According to HSE06, Te$_{3}$V$_{2}$ in R-3, rhombohedral has a maximum local spin moment of 2.413 Bohr magnetons. According to PBE, KFe2As2 in I4/mmm has a magnetic moment of 0.3 μB/atom. At the PBEsol level, Hf3Zn in Pmm2 (on the lattice of Ta3Zn) shows an avg. NN distance r$_{NN}$ of 2.815 Å and an average Hf-site bond length (12 nearest neighbors) of 2.890 Å. According to LDA, YScInN3 in P3m1 has an atomic volume of 12 Å^3/atom. At the PBE level, Sr2PbTi3O9 in P4/mmm (+0.5% biaxial strain in the (001) plane) (remark: doubtful) shows a hole conductivity effective mass (directional harmonic mean) of 1.518 m_0. According to PET-OMAD-S (machine-learned potential), Ga3P2Sb in I-4m2 (on the lattice of Ga3As2Sb) has an elastic tensor component C$_{44}$ of 42.06 GPa, an isotropic Poisson ratio (VRH) of 0.195, an aggregate compressional wave velocity V$_{P}$ of 4.492 km/s, a transverse wave speed c$_{T}$ in a polycrystalline solid of 2.766 km/s and a θ$_{D}$ from elastic constants of 312.6 K. According to PET-OMAD-S (machine-learned potential), Pb$_{2}$Se$_{3}$Sn$_{2}$Te in P4/mmm, tetragonal has an elastic tensor component C$_{44}$ of 9.95 GPa, an isotropic Poisson ratio (VRH) of 0.310, an aggregate compressional wave velocity V$_{P}$ of 3.302 km/s, a transverse wave speed c$_{T}$ in a polycrystalline solid of 1.732 km/s and a θ$_{D}$ from elastic constants of 188.1 K. According to PBE, BaMnSe$_{2}$ in R-3m, rhombohedral (6 GPa) has an a-axis lattice constant of 4.145 Å, a c-axis lattice parameter of 20.16 Å, a ρ of 5.816 g/cm^3, an avg. NN distance r$_{NN}$ of 2.836 Å and an average Mn-site bond length (6 nearest neighbors) of 2.734 Å. At the MACE-MPA-0 (machine-learned potential) level, BiLaO$_{6}$ScY in Pm, monoclinic shows an atomic volume of 16 Å^3/atom. According to PBE, In$_{2}$O$_{7}$Sn$_{2}$ in Fd-3m, cubic (remark: doubtful: the gap is so narrow that the bands may be inverted) has a hole conductivity effective mass (directional harmonic mean) of 0.933 m_0. According to SevenNet-l3i5 (machine-learned potential), CF$_{2}$Sc$_{2}$ in P-3m1, trigonal has a ΔH$_{f}$ of -2.4 eV atom⁻¹. According to PBEsol, YIn2AlO6 in R3 (+0.8% uniaxial strain along [0001]) has a hole conductivity effective mass (directional harmonic mean) of 2.140 m_0, an E$_{strain}$ of 0.365 meV/atom and a σ$_{uniaxial}$ (tensile > 0) of 1.484 GPa. According to r2SCAN, a two-dimensional structure of GeHf$_{2}$O$_{6}$Sn (biaxially strained in plane by +0.5%) (remark: doubtful) has an electron affinity of 2.6 eV. At the PBE level, Sr2Zr2Sb3Cl3 in Amm2 shows an atomic volume of 32 Å^3/atom. At the LDA level, CsRbPtCl3Br3 in R3m shows a ΔH$_{f}$ of -1.5 eV atom⁻¹. According to bond-order (force field), CdTe$_{2}$Zn in R3m, rhombohedral ((0001) plane strained biaxially by +1.5%) has an atomic volume of 31 Å^3/atom.